DFT results

RPBE-D3(0) on r2SCAN+rVV10 geometries gives one H2 molecule on free-standing monolayer 1H-WS2 with a vacancy of one W and three of its S neighbours (cut from the upper face) (remark: r2SCAN+rVV10 missed its lab check on the few such cases measured; the defect has reconstructed, with an atom moved to another site; one such state, which may not be the lowest) a dissociative chemisorption energy relative to the free gas molecule of -0.42 eV.
rev-vdW-DF2 on r2SCAN+rVV10 geometries predicts that one HF molecule on free-standing monolayer h-BN with a 13-atom hole (the three rings about one B) whose 9 rim atoms each carry one H (remark: r2SCAN+rVV10 missed its lab check on the few such cases measured; partly strain, at r2SCAN+rVV10's lattice constant; only a gas that has settled in a well meets a barrier) has a transition-state energy E$_{TS}$ for crossing the membrane, relative to the free gas of -0.176 eV.
HSE06-D3(BJ) on r2SCAN+rVV10 geometries predicts that isolated H$_{2}$ molecule on an unsupported 1H-MoS$_{2}$ monolayer containing a vacancy of one Mo together with all six of its S neighbours (remark: r2SCAN+rVV10 missed its lab check on the few such cases measured; the empty opening is metastable; one such state, which may not be the lowest) has a dissociative chemisorption energy relative to the free gas molecule of -2.50 eV.
RPBE-D3(0) on r2SCAN+rVV10 geometries gives one H$_{2}$O molecule on free-standing graphene with an N_4V_2 defect (a divacancy whose 4 rim atoms are N) (remark: r2SCAN+rVV10 missed its lab check on the few such cases measured; one such state, which may not be the lowest) a dissociative chemisorption energy relative to the free gas molecule of 0.060 eV.
r2SCAN+rVV10 predicts that a single argon atom on a suspended single-layer 1H-WSe$_{2}$ membrane with one selenium atom missing from its upper side (remark: r2SCAN+rVV10 missed its lab check on the few such cases measured; bonds of the sheet break open; new bonds form within the sheet) has a transition-state energy E$_{TS}$ for crossing the membrane, relative to the free gas of 8.95 eV and a penetration barrier from the upper-side physisorption minimum of 9.04 eV.
r2SCAN+rVV10 predicts that one Ne atom on free-standing monolayer 1H-MoS2 with a vacancy of one Mo and three of its S neighbours (cut from the upper face) (remark: r2SCAN+rVV10 missed its lab check on the few such cases measured; the defect has reconstructed, with an atom moved to another site) has a transition-state energy E$_{TS}$ for crossing the membrane, relative to the free gas of 2.60 eV, an adsorption energy E$_{ads}$ (upper-face physisorbed state, negative if bound) of -0.089 eV, an adsorption energy (in its physisorption well on the way out below, negative if bound) of -0.098 eV and a penetration barrier from the upper-side physisorption minimum of 2.69 eV.
HSE06-D3(BJ) on r2SCAN+rVV10 geometries predicts that one He atom on free-standing graphene with a divacancy whose 4 rim atoms each carry one H (remark: r2SCAN+rVV10 missed its lab check on the few such cases measured; partly strain, at r2SCAN+rVV10's lattice constant) has a transition-state energy E$_{TS}$ for crossing the membrane, relative to the free gas of 1.98 eV and an E$_{a}$ for membrane permeation (from the physisorbed state) of 2.01 eV.